Br substituting for S (next to 3 V) in MoVS4 (molybdenum vanadium sulfide) (space group P-6m2) (1 of 16 replaced) was studied in DFT-LDA, where its density of states within about 0.4 eV of the Fermi level equals 0.309 states/eV per atom, its net spin moment of the cell equals 0.001 μB and its largest spin moment on one atom equals 0.001 μB. Te substituting for Sb in ordered GaSb0.75P0.25 (space group P-43m) (16.7% Te-doped) was studied in DFT-LDA (remark: doubtful), where its density of states within about 0.4 eV of the Fermi level equals 0.198 states/eV per atom.